First-principles data

ordered Sn0.25Ge0.375Si0.375 in P3m1, no. 156, under 4 GPa / LDA / frequency of the lowest Γ-point optical mode (negative values denote imaginary frequencies): 38.00 cm-1
HfNbO4 in P-4m2 / MACE-MPA-0 (machine-learned potential) / frequency of the lowest Γ-point optical mode (negative values denote imaginary frequencies): 60.41 cm-1
SnI2, sheet, on the lattice of GeI2 / PBE / frequency of the lowest Γ-point optical mode (negative values denote imaginary frequencies): 69.62 cm-1
SnSSe, sheet, on the lattice of WSSe / MACE-MPA-0 (machine-learned potential) / frequency of the lowest Γ-point optical mode (negative values denote imaginary frequencies): 21.11 cm-1
1T-HfSe2 in P-3m1, -1.5% biaxial strain in the (0001) plane / PBE+D3(BJ) / frequency of the lowest Γ-point optical mode (negative values denote imaginary frequencies): 97.45 cm-1
Na2O in Pn-3m / PET-OMat-S (machine-learned potential) / frequency of the lowest Γ-point optical mode (negative values denote imaginary frequencies): -49.46 cm-1
Ru4GeC3 in R3m, no. 160 / SevenNet-l3i5 (machine-learned potential) / frequency of the lowest Γ-point optical mode (negative values denote imaginary frequencies): 86.24 cm-1
Cd2AsBr in P3m1, no. 156, +0.5% biaxial strain parallel to (0001) / PBEsol / frequency of the lowest Γ-point optical mode (negative values denote imaginary frequencies): 32.17 cm-1